- AmVSiO5 [P-1]: r²SCAN+U hole mass (at 22° from [10−1]) 21 m_e
- Ba<sub>4</sub>CaSn<sub>3</sub>O<sub>12</sub> [Im-3m]: r2SCAN interband ε2 (0.5 eV) 6.4, interband ε2 (0.75 eV) 2.9, interband ε2 (1 eV) 2.0, interband ε2 (1.25 eV) 0.75, interband ε2 (1.5 eV) 0.70, interband ε2 (2 eV) 0.31
- Sc<sub>5</sub>RuPt<sub>4</sub> [P4/mmm]: r2SCAN interband ε2 (3 eV) 6.5, interband ε2 (5 eV) 18
- CaVSi<sub>4</sub>O<sub>11</sub> [Pna2<sub>1</sub>]: r²SCAN+U bulk modulus 43 GPa
- K5InBr6 [C2/m]: r²SCAN+rVV10 energy of formation -1.8 eV/atom
- AgAu<sub>6</sub>Ga<sub>2</sub> [Amm2]: r2SCAN states at Fermi level with spin-orbit coupling 0.28 per eV per atom
- CsBaPuCl<sub>6</sub> [P-31c]: r²SCAN+rVV10 magnetisation 0.17 T
- CdC2O4 [P21/c]: r2SCAN energy of formation -1.3 eV/atom
- NiPtZn [C2/m]: r2SCAN nearest neighbours (Pt–Zn) 2.56 Å, nearest neighbours (Ni–Zn) 2.60 Å, nearest neighbours (Ni–Ni) 2.61 Å
- C<sub>17</sub>H<sub>13</sub>FO<sub>2</sub> [P-1]: r²SCAN+rVV10 shifted to the HSE06 gap refractive index at 589 nm (at 52° from b) 1.63, refractive index at 589 nm (at 37° from a) 2.06, refractive index at 589 nm (at 40° from b) 2.12
- Zr<sub>3</sub>Pd<sub>4</sub>P<sub>3</sub> [Pnma]: r2SCAN interband ε2 (3 eV) 17, interband ε2 (5 eV) 8.7
- K<sub>4</sub>AmNb<sub>5</sub>O<sub>15</sub> [C2/m]: r2SCAN electrons per atom (filled shells, K 3p) 5.9, band centre from the Fermi level (filled shells, K 3p) -13.87 eV, electrons per atom (filled shells, Am 6d) 0.8, band centre from the Fermi level (filled shells, Am 6d) -5.40 eV, electrons per atom (filled shells, Am 5f) 6.7, band centre from the Fermi level (filled shells, Am 5f) -0.28 eV
- CaAg7Zn5 [Imm2]: r2SCAN states at the Fermi level per eV per atom of its element (Ca 3d) 0.45, states at the Fermi level per eV per atom of its element (Ag 4d) 0.037, states at the Fermi level per eV per atom of its element (Zn 3d) 0.006
- CaPdGaGe<sub>2</sub> [I4mm]: r2SCAN electrons per atom (filled shells, Ge 4s) 1.5, band centre from the Fermi level (filled shells, Ge 4s) -8.31 eV, electrons per atom (filled shells, Ge 4p) 2.8, band centre from the Fermi level (filled shells, Ge 4p) -3.34 eV
- Sc<sub>2</sub>PdB<sub>6</sub> [Pbam]: r2SCAN shear modulus 149 GPa, Young's modulus 359 GPa, Poisson ratio 0.21, density 4.93 g/cm³, hydrostatic bulk modulus 201 GPa, universal anisotropy index 0.29
- Ba4GdPt3O12 [C2/m]: r2SCAN magnetisation 0.23 T, spin polarisation at Fermi level 79 %
- Y2InB2 [Cmmm]: r2SCAN elastic constant (C44) 64.6 GPa, elastic constant (C55) 64.0 GPa, elastic constant (C66) 67.6 GPa
- Zr<sub>3</sub>NbC<sub>4</sub> [Cmmm]: r2SCAN electrons per atom (filled shells, Zr 4d) 2.8, electrons per atom (filled shells, Nb 4d) 3.8, electrons per atom (filled shells, C 2p) 3.3, band centre from the Fermi level (filled shells, C 2p) -3.31 eV
- ScCr<sub>6</sub>Ge<sub>6</sub> [Amm2]: r2SCAN field gradient Vzz (Sc) 1.48 ×10²¹ V/m², field gradient's asymmetry (Sc) 0.26, quadrupole coupling size (Sc) 7.89 MHz, highest NQR line (Sc) 1.68 MHz
- Sr<sub>2</sub>Pt<sub>4</sub>AuSi<sub>3</sub> [P-4m2]: r2SCAN interband ε2 (0.5 eV) 77, interband ε2 (0.75 eV) 47, interband ε2 (1 eV) 31, interband ε2 (1.25 eV) 22, interband ε2 (1.5 eV) 19, interband ε2 (2 eV) 12
- CaAu<sub>4</sub>Zn<sub>2</sub>Ga [R-3m]: r2SCAN permittivity at 633 nm (ε1) -12, permittivity at 633 nm (ε2) 18
- FeAl<sub>3</sub>Si<sub>2</sub> [I4cm]: r2SCAN shear modulus 84.4 GPa, Young's modulus 207 GPa, Poisson ratio 0.23, density 3.74 g/cm³, hydrostatic bulk modulus 127 GPa, universal anisotropy index 0.07
- Ba2LaRuO6 [R-3]: HSE06 computed least direct gap 2.57 eV
- tungsten thiotetrachloride (WSCl<sub>4</sub>) [P-1]: r²SCAN+U+rVV10 field gradient Vzz (W) 13.4 ×10²¹ V/m², field gradient's asymmetry (W) 0.63, field gradient Vzz (S) -5.41 ×10²¹ V/m², field gradient's asymmetry (S) 0.48, quadrupole coupling size (S) 9.09 MHz, highest NQR line (S) 4.71 MHz
- NbSn<sub>3</sub> [Imm2]: r2SCAN permittivity at 633 nm (ε1) 14, permittivity at 633 nm (ε2) 30
- RbNaAgP [P2<sub>1</sub>/m]: r²SCAN+rVV10 mean Bader basin volume (Rb) 29.2 Å³, mean Bader basin volume (Na) 11.4 Å³, mean Bader basin volume (Ag) 28.1 Å³, mean Bader basin volume (P) 40.3 Å³
- Rb<sub>2</sub>YPuTe<sub>4</sub> [P2/m]: r²SCAN+rVV10 shifted to the HSE06 gap refractive index at long wavelengths 2.37, electronic permittivity 5.64, refractive index at 589 nm 2.59, birefringence at long wavelengths 0.176, birefringence at 589 nm 0.299, onset of direct absorption at 1 per μm 2.50 eV
- Sc4RuCu2In [R-3m]: r2SCAN states at the Fermi level per eV per atom of its element (Sc 3d) 0.69, states at the Fermi level per eV per atom of its element (Ru 4d) 0.25, states at the Fermi level per eV per atom of its element (Cu 3d) 0.12, states at the Fermi level per eV per atom of its element (In 5s) 0.024, states at the Fermi level per eV per atom of its element (In 5p) 0.24
- SmTbGeCl<sub>2</sub> [P3m1]: HSE06 (remark: 4f levels left out) computed band gap 0.4 eV
- Li<sub>2</sub>LaYSe<sub>4</sub> [P2/m]: r²SCAN shifted to the HSE06 gap refractive index at 589 nm (perpendicular to the bc plane) 2.56, refractive index at 589 nm (along b) 2.69, refractive index at 589 nm (along c) 2.69
- Mg<sub>2</sub>ZnGa<sub>8</sub> [P4/mmm]: r2SCAN interband ε2 (0.5 eV) 176, interband ε2 (0.75 eV) 118, interband ε2 (1 eV) 67, interband ε2 (1.25 eV) 47, interband ε2 (1.5 eV) 43, interband ε2 (2 eV) 26
- Tb6IrI10 [P-1]: r²SCAN+rVV10 electrons per atom (filled shells, Tb 5d) 2.1, electrons per atom (filled shells, Ir 5d) 7.8, band centre from the valence band top (filled shells, Ir 5d) -2.97 eV, electrons per atom (filled shells, I 5p) 5.3, band centre from the valence band top (filled shells, I 5p) -4.12 eV